Calculations on a Cu dopant on a Si site in sinoite (disilicon dinitride oxide) (charge -2, spin 1/2, about C1 symmetry, nucleus: N with 2 Si at 1.64 Å and 1 Cu at 2.02 Å, 2.02 Å from the atom with the most spin) with HSE yield a net p spin on the atom (in its PAW sphere) of 0.015 electrons. Calculations on the Si vacancy in zircon-type ZrSiO4 (charge -1, spin 1/2, about C1 symmetry, nucleus: O with 1 O at 1.31 Å and 2 Zr at 2.20 to 2.32 Å, 1.31 Å from the atom with the most spin) with HSE (remark: the state is in doubt) yield a net p spin on the atom (in its PAW sphere) of 0.218 electrons. With HSE, we obtain for the Ga vacancy in monoclinic gallium oxide (charge +1, spin 1, on the Ga site with 4 O at a mean 1.84 Å, about C1 symmetry, nucleus: O with 1 O at 1.31 Å and 1 Ga at 2.17 Å, 6.56 Å from the atom with the most spin) (remark: a lower, rearranged state exists; the state is in doubt) a net p spin on the atom (in its PAW sphere) of 0.481 electrons. With HSE, we obtain for a Ga–N defect pair (Ga_{Si}–N_{O}) in α-quartz silica (charge 0, spin 1, about C1 symmetry, nucleus: O with 2 Si at 1.59 to 1.63 Å, 2.7 Å from the atom with the most spin) a net p spin on the atom (in its PAW sphere) of 0.012 electrons.